Co₁₂Ni₃Pd (P-6m2); optPBE-vdW (remark: doubtful: it includes the strain energy of another functional's geometry); E_mix (ref. Co₃Ni and Co₃Pd, both P-6m2) 0.159 meV/atom